Simulation summary

ωB97M-V//ωB97X-D3(BJ) predicts that the gas-phase dissociation of the loosely bound SiCl₂(AsH₃)⁻ complex into SiCl₂⁻ and AsH₃ (remark: not checked against measurements) has a D(0 K) of 0.17 eV.
PBEsol gives a kink in the [11̄1]-directed step bounding the (110) terrace of cubic Mo (molybdenum) (space group No. 229) (using the kinked (15 10 3̄) surface without reconstruction, kink separation 9.9 Å, terraces of width 8.7 Å) a drop in kink creation energy on geometry optimisation of 87 meV and a number of extra broken bonds per kink relative to the straight step (3.25 Å cutoff) of 0.67.
HSE06 on r2SCAN geometries predicts that an O atom (of a hydroxyl; neighbours Zn at 1.96 Å (which has 4 O), Zn at 1.99 Å (4 O), Zn at 2.16 Å (5 O); H at 0.990 Å; 0.99 Å from the defect) at an O vacancy holding two H (charge +2; as one H on metal and a hydroxyl; the missing O was bonded to 2 Ga and 1 Zn; nearest metals Ga at 1.8 Å, Zn at 1.9 Å, Ga at 2.4 Å, In at 2.8 Å and Zn at 3.6 Å) in non-crystalline InGaZnO₄ formed by cooling at 270 kelvin per picosecond (remark: such values missed their lab check; a learned potential made the glass; includes a lasting rearrangement of the glass) has a ¹⁷O QCC (C_Q) of -4.58 MHz and an EFG asymmetry parameter η of 0.43.
r2SCAN+rVV10 gives TiCl₄/TiO₂-terminated tetragonal SrTiO₃(001) (clean) (adsorbed as the whole molecule, 0.83 per square nanometre) (remark: partly dissociated, with a bond stretched by over 18%; the real surface's reconstruction is left out; at best metastable, as a reacted form is lower in r2SCAN+rVV10; a bond of the surface opens) a Q_Bader(adsorbate), net of -0.24 e and a vacuum level shift upon adsorption of 1.58 eV.
CCSD(T)//ωB97X-D3(BJ) gives the gas-phase dissociative electron attachment e⁻ + AlH2(OSiMe3) → AlH(OSiMe3) + H⁻ (remark: not checked against measurements) a 0 K thermochemical threshold energy of 2.87 eV.
rev-vdW-DF2 gives CH₃NH* → CH₃* + NH* on Ni-terminated δ-Ni₂Si(100) (b < a < c) (remark: this method missed its lab check) an activation energy (E_a) relative to the adsorbed reactant state of 1.69 eV.
PBEsol on r2SCAN+rVV10 geometries predicts that V_O at the 180° (010) DW in polar o-phase ZrO₂ (Pca2_1) (0 charge state, 3-coordinated O site, defect position (0.25, 0.75, 0.25) in the nonpolar parent cell, 1 defect/54 Å² of wall, tetragonal mode changing sign across the wall with polar layers in register, local Pbca structure) (remark: not checked against measurements) has a defect–wall interaction energy, with attraction counted as positive of 0.019 eV and a magnitude of the energy change of the defect from one domain to the other of 0.000 eV.
r2SCAN + T-matrix and Boltzmann transport gives the Mg_Ga defect in alpha-gallium sesquioxide (charge state -1, free-carrier scattering neglected, defect concentration 1 × 10²⁰ cm⁻³, directionally averaged) (remark: this method missed its lab check on dopants that give free carriers; the defect's scattering is probably a little low) a κ_L reduction at room temperature of 3.2 % and a defect-induced thermal resistivity at room temperature of 2.0 m K/kW.
RPBE//rev-vdW-DF2 predicts that SiH₃SiH₂(a) → SiH₃(a) + SiH₂(a) at the Si-terminated MoSi₂(112) surface, tetragonal polymorph has an activation energy (E_a) relative to the adsorbed reactant state of 0.70 eV.
PBE0-D3(BJ) predicts that gaseous BH2(NEt2) has a dipole moment of the molecule, μ of 2.06 D, a highest occupied molecular orbital eigenvalue, ε_HOMO of -7.33 eV, a calculated E_gap (HOMO-LUMO) of 7.13 eV, a zero-point correction of 425.1 kJ/mol, a S⦵(298 K) of 354 J/(mol K) and a harmonic wavenumber of the strongest infrared band of 2640 cm⁻¹.
HSE06 + Boltzmann transport with a constant mean free path predicts that orthorhombic NbPtSi (space group No. 62) (r²SCAN meta-GGA geometry, axes labelled c, a, b from longest to shortest) (remark: not checked against measurements) has a [ρ(B) − ρ(0)]/ρ(0) (orbital, B ⊥ J, mean of three axes, Bλ = 100 T nm) of 2.8 %, a [ρ(B) − ρ(0)]/ρ(0) (orbital, B ⊥ J, mean of three axes, Bλ = 1000 T nm) of 78 %, a longitudinal orbital magnetoresistance Δρ/ρ at Bℓ = 100 T nm, averaged over three axes of 1.8 % and a longitudinal orbital magnetoresistance Δρ/ρ at Bℓ = 1000 T nm, averaged over three axes of 34 %.
harmonic transition-state theory on r2SCAN+rVV10//rev-vdW-DF2 predicts that H abstraction from AlH(N(CH₃)₂)* by the W(110) surface giving Al(N(CH₃)₂)* + H* (remark: the same calculation in rev-vdW-DF2 missed its lab check on barriers) has a log10 k_f(200 °C) in s⁻¹ of 12.6, a log10 k_f(300 °C) in s⁻¹ of 12.7, a log10 k_f(400 °C) in s⁻¹ of 12.8 and a base-10 logarithm of the per-site reverse rate constant in s⁻¹ at 300 °C and unit coverages of 9.8.
ωB97M-V//ωB97X-D3(BJ) gives the GaF + H⁺ dissociation channel of isolated GaHF⁺ (remark: not checked against measurements) a D(0 K) of 6.33 eV.
r2SCAN gives H at a vacancy trap on the C sublattice of cubic NbC (columbium carbide) (space group No. 225) (H coordinated by 6 Nb) a smallest ħω of the three localized H modes in a rigid host lattice of 79 meV, a second-lowest of the three local vibrational mode energies of H (host atoms fixed) of 79 meV and a highest vibrational mode energy ħω of H (host atoms fixed) of 79 meV.
rev-vdW-DF2 gives C in place of one N atom 2.4 Å below the N-terminated ε-TaN(10-11) surface a vertical position of C above the clean surface's outermost atoms of -2.33 Å, a C offset from the lattice site of 0.04 Å, a closest carbon–tantalum contact distance of 2.04 Å, a Bader net atomic charge Q(C) of -1.60 e and a maximum host-atom displacement of 0.04 Å.
HSE06-D3(BJ)//r2SCAN+rVV10 with a ωB97M-V cluster correction predicts that the reaction SiF4(g) → SiF3* + F* (dissociative adsorption) at the two atoms of one dimer (bare Si and bare Si) on otherwise H-terminated Si(001)-(2×1) (lateral cell size 2.36 nm²) (remark: r2SCAN+rVV10 missed its lab check on barriers) has an intrinsic activation energy (adsorbed state to transition state) of 0.26 eV, a saddle-point energy relative to the reactant asymptote of -0.03 eV, a ΔE‡_rev of 2.00 eV and a largest energy rise from any state to any later state along the reaction coordinate of 0.26 eV.
HSE06 on r2SCAN+rVV10 geometries gives HfO₂:Al (Pca2₁, 6.25% cation-site substitution, 1.56% of O sites vacant for charge balance) ((001) film, -1% biaxial strain, Hf₃₀Al₂O₆₃ SQS cell, homogeneous polarization switching with polar and spacer layers interchanged) (remark: not checked against measurements) a transition-state energy for polarization switching, relative to the initial polar state of 57.2 meV per formula unit.
optB88-vdW//rev-vdW-DF2 gives the dissociation of adsorbed AlCl₂I into adsorbed AlCl₂ and I on the Al/Sc-terminated Al₃Sc(111) surface (remark: this method puts whole depositions too far uphill) a reaction energy with each species adsorbed separately of -0.13 eV.
optB88-vdW//rev-vdW-DF2 gives the reaction 2 RuAl(s) + Al(CH3CH(CH2)CH3)3(g) → Ru2Al3(s) + 21/4 C(s) + 27/4 CH4(g) (remark: this method missed its lab check, putting depositions too far uphill) a reaction energy (electronic) of -3.37 eV, a Gibbs free energy of reaction at 200 °C and 1 bar partial pressure of each gas of -7.19 eV, a Gibbs free energy of reaction at 300 °C and 1 bar partial pressure of each gas of -7.90 eV and a Gibbs free energy of reaction at 400 °C and 1 bar partial pressure of each gas of -8.58 eV.
r2SCAN gives heavily doped InAs (F-43m) with 3.12% substitution of In by Si ([Si] = 5.6×10²⁰ cm⁻³) (periodically repeated neutral impurities, r2SCAN+rVV10 lattice of the pure host) (remark: not checked against measurements) a Δ_SOC(E_F − E_C) for the undoped host with rigid bands at the same electron concentration n of -0.003 eV.
ωB97M(2)//PBE0-D3(BJ) gives the gas-phase reaction PI3 → PI2 + I a bond-breaking enthalpy at 298 K of 181.8 kJ/mol.
r2SCAN-D4/SMD//B3LYP-D4 predicts that the attack of OH⁻, accompanied by N(CH₃)₄⁺, that cleaves the Ge–Si bond of GeH₂(SiH₃)-SiH₃ (a molecular model of SiGe) in water (3 extra explicit H2O, [preassociated etchant] = 1 M, direct route, no adduct) (remark: this method missed its lab check; no saddle was found, so a constrained structure stands in for it) has a Gibbs free energy ΔG of transition state 1 (where Ge–O forms, Ge–Si breaks and H is transferred) relative to the reactants at infinite separation at 25 °C of 117.7 kJ/mol.
transition-state theory on r2SCAN+rVV10 predicts that the reaction O-[C6H11]* + MoCl5 → O-MoCl4* + [C6H11]Cl at a full inhibitor layer of 3-hexyne (bound by hexyne + H* → C6H11*; 2.7 per nm²), less one molecule per cell, on amorphous TiO2 with 4.1 OH per nm² (1.46 nm² cell, gas at 10 Pa) (remark: not checked against measurements; an unconfirmed saddle; one patch of a glass that a learned potential made; with estimated vibrations) has a log10 of the frequency factor for reaction of the adsorbed molecule in s⁻¹ at 400 °C of 11.6 and a log10 of the surface reaction rate constant relative to the adsorbed state, k in s⁻¹, T = 400 °C of -0.1.
PBE0-D3(BJ)/SMD//B3LYP-D4 with 12 explicit outer waters predicts that the aqueous equilibrium [AuBr2(H2O)2]⁺ + Br⁻ ⇌ [AuBr3(H2O)] + H2O (remark: the same calculation in ωB97M-V/SMD missed its lab check; the method's mean absolute error on like measurements is 2.2 log units) has a log10 of the complex formation constant at 25 °C of 5.9.
PBEsol predicts that Hf₀.₅Zr₀.₅O₂:Ni (Pca2₁, 6.25% cation-site substitution, 3.12% of O sites vacant for charge balance) (zero stress, single Hf₁₅Zr₁₅Ni₂O₆₂ SQS, homogeneous polarization switching via the tetragonal phase) (remark: not checked against measurements; the tetragonal structure is distorted) has a transition-state energy for polarization switching, relative to the initial polar state of 48.1 meV per formula unit, an energy difference between the reversed and initial states at fixed dopant positions of 9.4 meV per formula unit and a spontaneous polarization P_s (half the switched charge along c) of 45.9 μC/cm².
r2SCAN predicts that hcp Ru(0001) / 7 F atoms nm⁻² / hcp Ru(0001) (bottom-up layer sequence, 0° between close-packed rows) (remark: this method missed its lab check; an idealized interface) has an interface-stack work of separation, weakest plane of 2.79 J/m^2.
DD-PBE0 gives a +2 charged peroxide defect (self-trapped holes) in amorphous indium gallium zinc oxide (In:Ga:Zn = 3:2:1) (on atoms within a few Å of an O site at the top of the valence band, originally bonded to Ga at 2.01 Å, In at 2.12 Å, In at 2.12 Å, Zn at 2.15 Å) (remark: a learned potential made the glass; not checked against measurements, and a related check on crystals missed; one site in one model) an E_CBM - E(2+/0) of 2.09 eV and an E(2+/0) - E_VBM of 1.17 eV.
LDA predicts that perovskite-phase SrTiO₃ with 1 lanthanum and 1 sodium co-substituted for strontium in every 4 formula units (lowest arrangement found, stress-free, space group Amm2, pseudocubic axes a ≤ b ≤ c) (remark: not checked against measurements; functionals disagree on how polar it is; omits the quantum motion that keeps real SrTiO3 non-polar; includes local shifts around the defects) has an average a-axis polar displacement of titanium atoms of 0.000 Å, an average polar shift of Ti in the b direction of 0.000 Å and an average c-axis polar displacement of titanium atoms of 0.009 Å.
r2SCAN+rVV10 predicts that a free-standing fluorite (Fm-3m) CeO₂(110) slab with 8 cation layers (O → 2 F substitution, 2 per 42 Å² on each side) (remark: not checked against measurements) has a percentage change from bulk in the separation of cation layers 1 and 2 (labelled from the surface inwards, mean of upper and lower faces) of 0.9 %, a percentage change from bulk in the separation of cation layers 2 and 3 (labelled from the surface inwards, mean of upper and lower faces) of -0.6 %, a percentage change from bulk in the separation of cation layers 3 and 4 (labelled from the surface inwards, mean of upper and lower faces) of 0.4 % and a percentage change from bulk in the separation of cation layers 4 and 5 (labelled from the surface inwards, mean of upper and lower faces) of -0.3 %.
harmonic transition-state theory on RPBE//rev-vdW-DF2 predicts that the reaction CH3C* → CH3* + C* on Si-terminated TiSi(210) (axes b < c < a) has a log10 k_f(200 °C) in s⁻¹ of -7.9, a log10 k_f(300 °C) in s⁻¹ of -4.1 and a log10 k_f(400 °C) in s⁻¹ of -1.4.
r2SCAN predicts that an O atom (bonded to 2 In and 1 Ga; 3.23 Å from the defect) at an O vacancy (charge +2; the missing O was bonded to 2 In and 1 Ga; nearest metals In at 2.2 Å, In at 2.2 Å, Ga at 2.3 Å, Ga at 3.5 Å and Ga at 3.5 Å) in amorphous In-Ga mixed oxide with a molar In-to-Ga ratio of 1:1 (remark: not checked against measurements; a learned potential made the glass; without the cell's charged background, about 0.2 eV higher per unit of positive charge; with the core hole its sign may differ) has an O 1s binding energy shift in the initial-state approximation, relative to the O mean in the pristine film of 0.12 eV and an initial-state O 1s core-level binding energy shift relative to the same atom in the defect-free structure of 0.28 eV.
r2SCAN+rVV10 predicts that a 6-atom Cu cluster on bare ZrN(100) (lowest heaped or upright form) has a shortest Cu-Cu internuclear distance in the cluster of 2.35 Å, a shortest distance to a surface N atom of 1.97 Å, a net atomic charge summed over the cluster, Bader method of -1.07 e, a cluster-projected net spin moment, Hirshfeld scheme of 0.0 μ_B and a metal–support adhesion energy of the whole cluster, with the free cluster held in its adsorbed shape (positive if bound) of 8.04 eV.